crystal & space group & case & functional & remark & result \\
\hline
Al0.75Sc0.25N in the flat-layer P6_3/mmc-type hexagonal structure (planarity imposed), 16.7% of cation sites occupied by Ga & - & in-plane cell vectors of the wurtzite phase's (0001) plane scaled by +2% biaxial strain, one special quasi-random Al28Sc12Ga8N48 cell & GGA-PBEsol & not checked against measurements & energy relative to the wurtzite film 172.3 meV per formula unit \\
wurtzite GaN with Mg on 25% of the cation sites and Hf on 25% of the cation sites & - & stress-free, one quasi-random Ga24Mg12Hf12N48 cell & r²SCAN & not checked against measurements & electromechanical coupling kt² 20.0 % \\
gas-phase dissociation Ru(OMe)⁻ → Ru + OCH3⁻ & - & - & ωB97M-V//ωB97X-D3(BJ) & not checked against measurements; unsure, as CCSD(T) disagrees; a ground state's spin is unsure; an atom's spin-orbit lowering may be too small & dissociation energy at 0 K 2.25 eV \\
Pb5Sc6 & Ibam & r²SCAN geometry, c < a < b setting & LAK & - & ballistic conductance per area (across the (001) plane) 0.166 ×10¹⁵ S/m²; ballistic conductance per area (across the (100) plane) 0.180 ×10¹⁵ S/m²; ballistic conductance per area (across the (010) plane) 0.164 ×10¹⁵ S/m²; ballistic conductance per area (across the (110) plane) 0.181 ×10¹⁵ S/m²; ballistic conductance per area (across the (101) plane) 0.178 ×10¹⁵ S/m²; ballistic conductance per area (across the (011) plane) 0.172 ×10¹⁵ S/m² \\
pair of neutral Tc and Ta atoms in vacuum & - & pair energy minus the sum of the isolated-atom energies, lowest state found & scalar-relativistic LDA & not checked against measurements; lacks spin-orbit coupling, which matters here & interaction energy (1.8 Å apart) -7.387 eV; interaction energy (2 Å apart) -8.184 eV \\
the reaction CCN* → CN* + C* on Ru/Si-terminated CsCl-type RuSi(110) & - & - & r2SCAN+rVV10//rev-vdW-DF2 & not checked against measurements & reaction energy (each species adsorbed separately) 0.14 eV \\
the gas-phase reaction Ir(thd)3 → Ir(thd)2 + thd & - & thd: 2,2,6,6-tetramethyl-3,5-heptanedionato & a collision-limit estimate on ωB97M(2)//PBE0-D3(BJ) & not checked against measurements & log10 of an upper bound on the high-pressure rate constant in s⁻¹ (200 °C) -16.3; log10 of an upper bound on the high-pressure rate constant in s⁻¹ (300 °C) -9.4; log10 of an upper bound on the high-pressure rate constant in s⁻¹ (400 °C) -4.6 \\
the gas-phase dissociation CF2CFCF2 → C2F3 + CF2 & - & parent molecule: pentafluoroallyl radical & ωB97M-V//ωB97X-D3(BJ) & not checked against measurements & bond dissociation energy at 0 K 3.27 eV \\
surface reaction HCN_ads → CH_ads + N_ads on NiSi(111), Ni/Si termination & - & - & rev-vdW-DF2 & - & C-N distance in the transition state (breaking bond) 2.26 Å; magnitude of the transition state's imaginary frequency (rigid slab) 414 cm-1; net Bader charge on the adsorbate in the transition state -2.79 e; zero-point correction to the forward barrier -0.07 eV \\
otherwise hydrogen-terminated 4H-SiC(000-1) surface with steps one bilayer high & - & reaction SiCl4(g) → SiCl3* + Cl* (dissociative adsorption) at two neighbouring atoms of a step's edge (bare Si and bare Si), surface supercell of 2.62 nm² & transition-state theory on RPBE//r2SCAN+rVV10 & r2SCAN+rVV10 missed its lab check on barriers; a spin crossing wasn't calculated; a structure isn't fully relaxed; its electronic state is in doubt & log10 of the rate of crossing the barrier in s⁻¹ (from the gas at 1 Torr, per free site, 1100 °C) -0.6; log10 of the rate of crossing the barrier in s⁻¹ (from the gas at 1 Torr, per free site, 1350 °C) 0.0; log10 of the rate of crossing the barrier in s⁻¹ (from the gas at 1 Torr, per free site, 1600 °C) 0.4 \\
cristobalite-like germanium diselenide & I-42d & Al(i) & r2SCAN+rVV10 & this charge state isn't settled & distance from the Al atom to its nearest neighbour, Se (charge +3) 2.46 Å; distance from the Al atom to its nearest neighbour, Se (charge +2) 2.40 Å; distance from the Al atom to its nearest neighbour, Se (charge 0) 2.39 Å; distance from the Al atom to its nearest neighbour, Se (charge -1) 2.29 Å; distance from the Al atom to its nearest neighbour, Se (charge -2) 2.32 Å; distance from the Al atom to its nearest neighbour, Se (charge -3) 2.31 Å \\
interstitial H in amorphous In-Zn-O with an In/Zn atomic ratio of 5/1 & - & 174-atom cell, configuration 1 & HISS & a learned potential made the glass; the activation energy is too high, to judge by measurements & long-range migration barrier from the deepest site (charge +1) 1.30 eV \\
gas-phase reaction [Mg(CF3)2]2 → 2 Mg(CF3)2 & - & - & r2SCAN-D4//PBE0-D3(BJ) & not checked against measurements; a species has a lower, rearranged form & dissociation enthalpy at 298 K 204.1 kJ/mol \\
the gas-phase ion-pair formation e⁻ + Si(NEtMe)(OMe)2 → Si(NEtMe)(OMe)⁺ + OCH3⁻ + e⁻ & - & - & B2GP-PLYP-D3(BJ)//ωB97X-D3(BJ) & not checked against measurements & thermochemical threshold energy at 0 K 9.09 eV \\
perovskite SrTiO3 & - & (001) film clamped to the lattice of SrRuO3, space group P1, pseudocubic axes a ≤ b & DFT-LDA & not checked against measurements; its symmetry isn't settled & lattice constant a 3.864 Å; lattice constant b 3.864 Å; lattice constant c 3.842 Å; volume per formula unit 57.37 Å³; mean bond angle at the anions that join octahedra 170.8 degrees \\
freestanding Hf0.5Zr0.5O2 membrane with (-101) faces and 7 cation layers, derived from the monoclinic P21/c polymorph & - & alternating Hf/Zr atomic layers, clean surfaces & r2SCAN+rVV10 & not checked against measurements & surface stress along the cell's 5.21 Å edge (positive if tensile) -3.85 N/m; surface stress perpendicular to the cell's 5.21 Å edge (positive if tensile) 1.44 N/m; magnitude of the shear surface stress along the cell's 5.21 Å edge 0.19 N/m \\
surface reaction AlH2I_ads → AlH2_ads + I_ads on NiAl(110), Al/Ni termination & - & - & harmonic transition-state theory on r2SCAN+rVV10//rev-vdW-DF2 & the same calculation in rev-vdW-DF2 missed its lab check on barriers & log10 of the forward rate constant in s⁻¹ (200 °C) 12.0; log10 of the forward rate constant in s⁻¹ (300 °C) 12.1; log10 of the forward rate constant in s⁻¹ (400 °C) 12.2; log10 of the backward rate constant in s⁻¹ (300 °C, per site at unit coverages) 10.0; log10 of the reaction probability per collision from the gas (300 °C) 0.0 \\
gaseous W2F8S2 in the saturated vapor over solid WSF4 & - & chain structure, space group Pca21, 8 formula units per primitive cell & r2SCAN-D4//rev-vdW-DF2 & the same calculation in rev-vdW-DF2 missed its lab check on differences between like compounds; melting and decomposition are ignored & mole fraction (at the temperature where the vapor pressure is 1 Torr) 0.0024 \\
CoSi (cobalt monosilicide) & P213 & unsupported (100) film with a thickness of 0.44 nm, made, 8 layers of atoms, each face ending in cobalt and silicon, cut 1.32 Å above the Co/Si layer beneath & r²SCAN & this method missed its lab check on elements' work functions; magnetic here, unlike the bulk, perhaps spuriously & work function 4.77 eV \\
elementary step CH3C(CH2)(O)C(CH2)CH2* + * → CH3C(CH2)(O)C(CH)CH2* + H* on Ru(10-11) & - & - & harmonic transition-state theory on RPBE//rev-vdW-DF2 & - & log10 of the forward rate constant in s⁻¹ (200 °C) 8.3; log10 of the forward rate constant in s⁻¹ (300 °C) 9.1; log10 of the forward rate constant in s⁻¹ (400 °C) 9.7; log10 of the backward rate constant in s⁻¹ (300 °C, per site at unit coverages) 6.0 \\
wurtzite CdS & P63mc & As on S's site & DD-RSH-CAM & a further charge may be stable; this method missed its lab check & highest stable charge 5 e; lowest stable charge -1 e \\
SiH2I2 adsorbed on Si/Ti-terminated C54-TiSi2(131) (axes a < b < c) & - & - & rev-vdW-DF2 & this method missed its lab check on binding energies; an adsorbate has partly split; some starts fell apart, so it may be short-lived & harmonic free energy of adsorption at 10 Pa (200 °C) -0.99 eV; harmonic free energy of adsorption at 10 Pa (300 °C) -0.72 eV; harmonic free energy of adsorption at 10 Pa (400 °C) -0.46 eV \\
AuInLi2 & F-43m & orientation-averaged, single crystal, diffuse surface scattering (p = 0) & PBEsol + a Boltzmann size-effect model & not checked against measurements; its bulk resistivity comes from a calculation that missed its lab check & thin-film resistivity at 295 K (5 nm thick) 17.6 μΩ cm; thin-film resistivity at 295 K (10 nm thick) 13.3 μΩ cm; thin-film resistivity at 295 K (20 nm thick) 10.9 μΩ cm; thin-film resistivity at 295 K (50 nm thick) 9.52 μΩ cm \\
GeLuRu & Pnma & r²SCAN geometry, b < a < c setting & GGA-PBEsol & - & ballistic conductance per area (across the (111) plane) 0.559 ×10¹⁵ S/m² \\
α-SnO & P4/nmm & interstitial W & r2SCAN+rVV10 & - & distance from the W atom to its nearest neighbour, O (charge +1) 1.96 Å; distance from the W atom to its nearest neighbour, O (charge 0) 1.98 Å \\
gas-phase DEA channel AlH2(NH3) + e⁻ → AlH2⁻ + NH3 & - & - & ωB97M-V//ωB97X-D3(BJ) & not checked against measurements & thermochemical threshold energy at 0 K -0.19 eV \\
clean In2O3(111) (bixbyite, space group Ia-3) & - & C atom (in C2H3O2; bonded to 2 O and C) of reacted acetic acid (split into C2H3O2 (on In) and H (on O)), adsorbate coverage of 0.56 per nm² & r2SCAN ΔSCF on r2SCAN+rVV10 geometries & not checked against measurements; other products may be lower; less sure, as electrons probably drifted into a level that the hole pulls down & core-level C 1s binding-energy shift (relative to C bonded to 2 O and C in gaseous AcOH) -1.35 eV; final-state (screening) part of the C 1s shift (relative to C bonded to 2 O and C in gaseous AcOH) -2.03 eV \\
InP (indium phosphide) & - & magnesium hopping between interstitial positions, path: the lowest for long-range travel, charge +2 & HSE & the same calculation in r2SCAN missed its lab check & migration volume (positive if pressure raises the barrier) 1.9 Å³; slope of the migration barrier with tensile biaxial strain in the (001) plane -7 meV/%; slope of the migration barrier with tensile strain under uniaxial stress along [110] (minimum over orientations) -15 meV/%; slope of the migration barrier with tensile strain under uniaxial stress along [110] (maximum over orientations) 7 meV/% \\
GaN (gallium nitride) & - & Al(Ga)-Va(Ga) associate, charge 0, spin 3/2, about Cs symmetry, nucleus: Ga with 4 N at 1.92 to 1.96 Å, 1.92 Å from the atom with the most spin, mean of 2 alike, the lower in isotropic coupling's size of 2 such & HSE & the isotropic part lacks core polarization & principal ⁶⁹Ga hyperfine value (smallest in size) -30.1 MHz; principal ⁶⁹Ga hyperfine value (middle in size) -30.6 MHz; principal ⁶⁹Ga hyperfine value (largest in size) -31.4 MHz \\
amorphous mixed oxide of indium, gallium and zinc in the atomic proportions 5:1:6 & - & Zn atom (bonded to 4 O at 1.94 to 2.02 Å) (the lower in coupling of 2 such), defect-free, melt-quenched sample 2 & HSE06 on r2SCAN geometries & such values missed their lab check; a learned potential made the glass & quadrupole coupling C_Q of ⁶⁷Zn -20.2 MHz \\
wurtzite GaN with Zr on 6.25% of the cation sites and compensating vacancies on 2.08% of the cation sites & - & stress-free, one quasi-random Ga44Zr3N48 cell, uniform polarization reversal through the layered hexagonal structure & GGA-PBEsol & not checked against measurements & switching barrier 360.2 meV per formula unit; energy of the reversed state relative to the start, with the dopants left in place 2.0 meV per formula unit; spontaneous polarization (half the charge switched along c) 127.6 μC/cm² \\
Hf(NO3)4 crystal & - & molecular solid in P21/c, primitive cell of 4 formula units, assumed to pack like the corresponding titanium compound & r2SCAN+rVV10//rev-vdW-DF2 & the same calculation in rev-vdW-DF2 missed its lab check on differences between like compounds & static sublimation energy (no vibrations) 101.7 kJ/mol; sublimation enthalpy at 298 K 96.3 kJ/mol \\